Simulation summary

[rev-vdW-DF2] hydroxylated α-cristobalite SiO2(101) (single silanols, 4.9 OH/nm²), band of the scissor of CH2 bonded to two C (mixed with the bend of CH bonded to two C and Ir; C-C stretch of CH bonded to two C and Ir; 3 modes per cell) at the reacting site after the step O-H* + Ir(MeCp)(chd) → O-Ir(chd)* + MeCpH (chd = 1,3-cyclohexadiene), 1.6 nm² surface cell (remark: not checked against measurements; the product may have lower forms): infrared intensity (per cell, field normal to the surface) = 2.1 km/mol